DFT results

K(H3PO4)(H2PO4) (P21/c) / DFT (r2SCAN) / 1D u_rms(K) at 298 K: 0.173 Å / 1D u_rms(H) at 298 K: 0.197 Å / 1D u_rms(P) at 298 K: 0.145 Å / 1D u_rms(O) at 298 K: 0.181 Å
Na2Mg2AsP (P4mm) / DFT (r2SCAN) / 1D u_rms(Na) at 298 K: 0.179 Å / 1D u_rms(Mg) at 298 K: 0.102 Å / 1D u_rms(As) at 298 K: 0.097 Å / 1D u_rms(P) at 298 K: 0.098 Å
GeS2 (P42/nmc) / r2SCAN+rVV10 / 1D u_rms(Ge) at 298 K: 0.108 Å / 1D u_rms(S) at 298 K: 0.117 Å
Mg2VSbO6 (R3) / DFT (r2SCAN) / 1D u_rms(Mg) at 298 K: 0.071 Å / 1D u_rms(V) at 298 K: 0.057 Å / 1D u_rms(Sb) at 298 K: 0.051 Å / 1D u_rms(O) at 298 K: 0.070 Å